KLiTiSe3 (C2/c); r2SCAN+rVV10; average net Bader charge per K atom 0.83 e; average net Bader charge per Li atom 0.89 e; average net Bader charge per Ti atom 1.72 e; average net Bader charge per Se atom -1.15 e
Ta2CoAu (P4mm); r2SCAN meta-GGA; average net Bader charge per Ta atom 0.78 e; average net Bader charge per Co atom -0.47 e; average net Bader charge per Au atom -1.09 e
C7H5F2NO (P21/c); r2SCAN+rVV10; average net Bader charge per C atom 0.38 e; average net Bader charge per H atom 0.26 e; average net Bader charge per O atom -1.25 e; average net Bader charge per N atom -1.32 e; average net Bader charge per F atom -0.69 e
C7H10ClN3O3S (P-1); r2SCAN+rVV10; average net Bader charge per C atom 0.25 e; average net Bader charge per H atom 0.33 e; average net Bader charge per O atom -1.41 e; average net Bader charge per N atom -1.33 e; average net Bader charge per S atom 3.41 e; average net Bader charge per Cl atom -0.24 e
EuPt2 (Fd-3m); r2SCAN meta-GGA; average net Bader charge per Eu atom 1.35 e; average net Bader charge per Pt atom -0.68 e
Rb2InHCl6 (Cm); r2SCAN+rVV10; average net Bader charge per Rb atom 0.88 e; average net Bader charge per In atom 1.70 e; average net Bader charge per H atom 0.37 e; average net Bader charge per Cl atom -0.64 e
SrGa4Sn4 (P42/nmc); r2SCAN meta-GGA; average net Bader charge per Sr atom 1.42 e; average net Bader charge per Ga atom -0.25 e; average net Bader charge per Sn atom -0.11 e
FrYZnSe3 (Cmcm); r2SCAN+rVV10; average net Bader charge per Fr atom 0.82 e; average net Bader charge per Y atom 1.97 e; average net Bader charge per Zn atom 0.73 e; average net Bader charge per Se atom -1.17 e